Simulation summary

crystal; space group; case; functional; remark; result
In4AlP3As2; R3m; -; r2SCAN meta-GGA; without LO-TO splitting; ω_max(Γ) 433 1/cm
orthorhombic Fr₂Cs₂CuBr₃; Cmmm, no. 65; -; vdW-DF2; -; E_mix (ref. Fr₄CuBr₃ and Cs₄CuBr₃, both Cmmm) 0.992 meV/atom
tetragonal NbPd₂Zn; I4/mmm, no. 139; -; r2SCAN meta-GGA; -; V/N 15.1 Å3/atom
orthorhombic YSc₂GaN₄; Cmmm, no. 65; -; PET-OMat-S (machine-learned potential); -; V/N 12.0 Å3/atom
trigonal Sr₂OsO₆; P-3, no. 147; -; r2SCAN+D3(BJ); -; E_f -2.14 eV atom⁻¹
trigonal ZrSn₂S₃Se₃; P3m1, no. 156; +1.5% uniaxial strain along [11-20]; PET-MAD-S 1.6+D3(BJ) (machine-learned potential); -; frequency of the lowest Γ-point optical mode (negative values denote imaginary frequencies) 21.18 1/cm
rhombohedral LiScSe₂; R-3m, no. 166; -; r2SCAN meta-GGA; -; V/N 20.6 Å3/atom
In3GaAsPSb2; Cm; -1.5% biaxial strain in the (001) plane; DFT (PBEsol); -; "E(ε) − E(0) 3.681 meV/atom; average of the two in-plane principal stresses (tension taken as positive) -1.374 GPa"
SrMgPt2Sn; I-4m2; -; DFT-LDA; -; V/N 21.4 Å3/atom
trigonal BaPBiO₆; P312, no. 149; on the lattice of BaVBiO6; r2SCAN+D3(BJ)-ATM; doubtful; "mean clamped-ion dielectric constant 4.478; mean long-wavelength refractive index 2.116"
MoSiGe; P3212; -0.75% biaxial strain in the (0001) plane; TASK; -; theoretical energy band gap 0.15 eV
orthorhombic MgIn₃Sc₄Ni₂; Amm2, no. 38; -; r2SCAN meta-GGA; -; E_f -0.37 eV atom⁻¹
orthorhombic SiTeS; I2₁2₁2₁, no. 24; -; r2SCAN meta-GGA; -; "longitudinal wave velocity of the polycrystalline aggregate 3.543 km s⁻¹; vt (polycrystal) 2.148 km s⁻¹; Debye temperature ΘD from the average sound velocity 230.9 K"
cubic Zn₃HgSe₄; P-43m, no. 215; -; BEEF-vdW; -; theoretical energy band gap 0.48 eV
ScGaN2; R-3m; +1% uniaxial strain along [0001]; r2SCAN meta-GGA; -; "unit-cell edge length a 3.113 Å; lattice parameter c 15.02 Å; calculated density 5.639 g cm⁻³; mean distance to the closest neighbouring atom 2.175 Å; shortest Ga–neighbor distance in the first coordination shell 2.159 Å; largest Ga–ligand distance in the first coordination shell 2.159 Å"
cubic TiAg₃Se₄; P-43m, no. 215; -; mBEEF; -; V/N 30.3 Å3/atom
CaLa2Se4; Fd-3m; on the lattice of SrLa2Se4; r2SCAN meta-GGA; -; "mean distance to the closest neighbouring atom 2.969 Å; average distance from the Ca site to its 4 nearest neighbors 2.935 Å"
rhombohedral Bi₂ScAlO₆; R3, no. 146; -; r2SCAN meta-GGA; -; theoretical energy band gap 3.43 eV
hexagonal YPd₃Al₂; P6/mmm, no. 191; -; HSE06 hybrid DFT; without LO-TO splitting; ω_max(Γ) 360 1/cm
orthorhombic YInOSe₂; Aem2, no. 39; on the lattice of LaInOSe2; MS1; -; theoretical minimum direct band gap 1.311 eV
tetragonal AuAg₂Sn; P4/mmm, no. 123; -; PET-OMat-S (machine-learned potential); -; "C44 8.59 GPa; Poisson's ratio from the Hill-averaged bulk and shear moduli 0.432; longitudinal wave velocity of the polycrystalline aggregate 2.873 km s⁻¹; vt (polycrystal) 0.994 km s⁻¹; Debye temperature ΘD from the average sound velocity 125.1 K"
trigonal W₃MoS₂Se₆; P3m1, no. 156; +0.75% biaxial strain in the (0001) plane; PET-OMat-S+D3(BJ) (machine-learned potential); -; V/N 19.5 Å3/atom
Sc2CF2; R-3m; +1.5% biaxial strain in the (0001) plane; PET-MAD-S 1.6+D3(BJ) (machine-learned potential); -; frequency of the lowest Γ-point optical mode (negative values denote imaginary frequencies) 171.1 1/cm
Cs2AgAs; Cmcm; +4.5% biaxial strain in the (001) plane; DFT (PBEsol); -; "E(ε) − E(0) 12.87 meV/atom; average of the two in-plane principal stresses (tension taken as positive) 1.184 GPa"